Simulation summary

crystal & symmetry & method & result \\
\hline
BaAu2InBi & I-4m2 & r2SCAN+rVV10 & DOS(E$_{F}$) (with SOC) 0.46 per eV per atom \\
trigonal C$_{2}$Nb$_{3}$Sn$_{2}$V & P3m1 & DFT (r2SCAN) & 400–700 nm absorption cross section per volume of a sphere in water in the small-particle limit 15 μm²/μm³; 700–1350 nm absorption cross section per volume of a sphere in water in the small-particle limit 5.6 μm²/μm³ \\
rhombohedral ordered GeTe$_{0.5}$Se$_{0.5}$ & R3m & GW (G₀W₀@HSE06) & computed band gap E$_{g}$ 0.56 eV \\
monoclinic O$_{6}$PoRb$_{2}$Tl$_{2}$ & C2/m & r2SCAN shifted to the HSE06 gap & lowest photon energy with direct absorption coefficient α$_{dir}$ ≥ 1 μm⁻¹ 3.00 eV; computed energy difference ΔE (absorption onset minus band gap) 0.40 eV; lowest photon energy with direct absorption coefficient α$_{dir}$ ≥ 10 μm⁻¹ 3.02 eV; direct absorption coefficient at 589 nm 0.00 per μm; ideal PCE at 0.5 μm absorber thickness (direct transitions only) 3.7 % \\
dorallcharite (Fe$_{3}$H$_{6}$O$_{14}$S$_{2}$Tl) & - & r2SCAN+U & dE_g/dP -103 meV/GPa; computed bandgap volume deformation potential α$_{V}$ 4.62 eV; computed a$_{V}$ (lowest direct gap) 4.90 eV; slope of ln(magnetic moment) vs. ln(volume) 0.04; K 44.9 GPa \\
Nb4NiAs & P4/mcc & DFT (r2SCAN) & plasma energy ħω_p 2.49 eV; Fermi-surface rms average of v$_{F}$ 2.29 ×10⁵ m/s; interconnect figure of merit ρλ 19.7 ×10⁻¹⁶ Ω m²; lowest free-carrier plasma energy 1.94 eV; largest principal value of ω$_{p}$ 3.31 eV; ρ × λ (best axis) 11.8 ×10⁻¹⁶ Ω m² \\
tetragonal Al$_{4}$CrNi$_{15}$ & P4/mmm & DFT (r2SCAN) & total magnetic moment per atom 0.08 Bohr magnetons per atom \\
triclinic CrMnO$_{24}$P$_{6}$Ti$_{3}$ & P1 & r2SCAN+U & shear modulus μ 51.2 GPa; Young's modulus E 133 GPa; transverse contraction ratio 0.30; crystallographic density D$_{x}$ 3.09 g/cm3; K 110 GPa; universal anisotropy index A^U 0.51 \\
Sc2Se2S & Immm & DFT (r2SCAN) & B/G ratio 1.49; longitudinal acoustic velocity 5.15 km/s; S-wave velocity V$_{S}$ 3.07 km/s; average elastic wave velocity v$_{m}$ 3.39 km/s; Debye temperature 354 K; lower limit of lattice thermal conductivity 0.77 W m⁻¹ K⁻¹ \\
monoclinic Ba$_{3}$Ge$_{2}$N$_{2}$ & P2$_{1}$/m & r2SCAN+rVV10 & 400–700 nm absorption cross section per volume of a sphere in water in the small-particle limit 12 μm²/μm³; 700–1350 nm absorption cross section per volume of a sphere in water in the small-particle limit 4.0 μm²/μm³ \\
tetragonal BaIn$_{6}$Mg & P4/mmm & DFT (r2SCAN) & spectral reflectance R(λ) at 450 nm 67 %; spectral reflectance R(λ) at 550 nm 65 %; spectral reflectance R(λ) at 633 nm 66 %; spectral reflectance R(λ) at 650 nm 66 % \\
tetragonal Ga$_{4}$Rh$_{5}$W & P4/mmm & DFT (r2SCAN) & mean atomic volume 13.7 A^3/atom \\
Rb3Np2ZrSe6 & C2/m & hybrid DFT (HSE06) & computed minimum direct band gap 0.46 eV \\
monoclinic Cl$_{5}$Cs & C2/m & r2SCAN+rVV10 & Cs 5p orbital occupancy per atom 6.0; centroid of the occupied Cs 5p PDOS (E$_{VBM}$ = 0) -6.35 eV; Cl 3p orbital occupancy per atom 5.1; centroid of the occupied Cl 3p PDOS (E$_{VBM}$ = 0) -2.04 eV \\
tetragonal ordered In$_{0.6}$Ga$_{0.4}$ & P4/mbm & DFT (r2SCAN) & compression modulus 46 GPa \\
triclinic Cl$_{6}$Li$_{2}$MnRb & P1 & r2SCAN+U+rVV10 & electron DOS effective mass 5.4 m_e; effective conduction band density of states (300 K) 3.1e+20 per cm³; absolute energy difference between the majority- and minority-spin conduction band edges 2.61 eV; hole effective mass m$_{h}$* 2.6 m_e; DOS effective mass m*$_{DOS}$ (holes) 1.8 m_e; VB effective density of states at 300 K 6e+19 per cm³ \\
YPd3Au9 & C2/m & DFT (r2SCAN) & Pd–Au nearest-neighbor distance 2.68 Å; closest Au–Au contact distance 2.73 Å; Y–Au nearest-neighbor distance 3.07 Å \\
WCrNiIr & Pmmm & DFT (r2SCAN) & site-resolved magnetic moment (W) -0.40 μB; site-resolved magnetic moment (Cr) 1.69 μB; site-resolved magnetic moment (Ni) -0.20 μB; site-resolved magnetic moment (Ir) -0.05 μB \\
orthorhombic Ca$_{3}$Ga$_{4}$ & Immm & DFT (r2SCAN) & color coordinate L* 78; CIELAB a* -2; yellowness (b*) 9; C*$_{ab}$ 9 \\
rhombohedral Ba$_{2}$LaO$_{6}$Ru & R$\bar{3}$ & r2SCAN shifted to the HSE06 gap & long-wavelength refractive index 2.23; electronic contribution to the dielectric constant 4.99; n(589 nm) 2.35; long-wavelength Δn 0.027; optical anisotropy Δn (589 nm) 0.045; lowest photon energy with direct absorption coefficient α$_{dir}$ ≥ 1 μm⁻¹ 3.00 eV \\
monoclinic Br$_{6}$K$_{3}$Tl & P2$_{1}$/c & r2SCAN+rVV10 & mean Bader atomic volume of potassium 22.0 Å^3; mean Bader atomic volume of thallium 19.4 Å^3; mean Bader atomic volume of bromine 42.4 Å^3 \\
monoclinic AgGaLa & C2/m & DFT (r2SCAN) & unscreened free-carrier plasma energy ħω_p 3.39 eV; lowest principal unscreened plasma frequency 2.71 eV; energy of the lowest plasmon mode 11.87 eV; LSPR quality factor −ε′/ε″ (λ = 633 nm) 0.09; solar absorptivity of the opaque material 45 %; fraction of daylight transmitted by a 10-nm-thick film 27 % \\
La3Ir2Pd2Si4 & Immm & DFT (r2SCAN) & color coordinate L* 70; CIELAB a* 7; yellowness (b*) 0.00; C*$_{ab}$ 7 \\
PrRu2Al10 & Cmcm & DFT (r2SCAN) & color coordinate L* 81; CIELAB a* 0.00; yellowness (b*) 2; C*$_{ab}$ 2 \\
rhombohedral Au$_{2}$BaGa$_{2}$Mg$_{2}$ & R$\bar{3}$m & DFT (r2SCAN) & ε$_{1}$ at 633 nm -4.4; Im(ε) at 633 nm 12 \\
orthorhombic InOSc$_{3}$ & Cmcm & DFT (r2SCAN) & second-order elastic constant C$_{11}$ 193 GPa; second-order elastic constant C$_{12}$ 49.3 GPa; second-order elastic constant C$_{13}$ 62.3 GPa; second-order elastic constant C$_{22}$ 162 GPa; second-order elastic constant C$_{23}$ 66.4 GPa; second-order elastic constant C$_{33}$ 184 GPa \\
rhombohedral ClCsF$_{6}$ & R$\bar{3}$m & DFT (r2SCAN) & electron DOS effective mass 5.0 m_e; effective conduction band density of states (300 K) 2.8e+20 per cm³; energy offset of the second conduction band from the first 0.09 eV; hole effective mass m$_{h}$* 8.5 m_e; DOS effective mass m*$_{DOS}$ (holes) 21 m_e; VB effective density of states at 300 K 2.4e+21 per cm³ \\
Mg2Ir5AlB2 & P4/mbm & DFT (r2SCAN) & 400–700 nm absorption cross section per volume of a sphere in water in the small-particle limit 16 μm²/μm³; 700–1350 nm absorption cross section per volume of a sphere in water in the small-particle limit 9.1 μm²/μm³ \\
cubic NiTiZn$_{2}$ & F$\bar{4}$3m & DFT (r2SCAN) & compression modulus 148 GPa \\
Ba2BiO4 & C2 & DFT (r2SCAN) & mean atomic volume 18.5 A^3/atom \\
natrochalcite-type H$_{3}$Mo$_{2}$NaNi$_{2}$O$_{10}$ & - & hybrid DFT (HSE06) & largest unsigned sphere-projected magnetic moment among nickel sites 1.72 μB \\
orthorhombic Al$_{3}$Ni$_{3}$Sc$_{2}$Zr & Amm2 & DFT (r2SCAN) & magnitude of the Zr quadrupole coupling constant 16.4 MHz; position of the highest-frequency peak in the zirconium NQR spectrum 4.54 MHz \\